Computed values

Formula & System & Theory & Average distance from ruthenium to the coordinated carboxyl oxygen [angstrom] & Average Ru–OH₂ bond length [angstrom] & Number of hydrogen bonds donated to outer-sphere water molecules & Count of accepted hydrogen bonds from outer-sphere water \\
\hline
aqueous [Ru(C$_3$H$_3$O$_4$)(H$_2$O)$_4$]⁺ ion & octahedral, singlet, ligand bound by 2 carboxyl O, protonated at carboxyl O; ligand, in any protonation state: malonate & B3LYP-D4/C-PCM with 12 explicit outer waters & 2.085 & 2.153 & 9 & 5 \\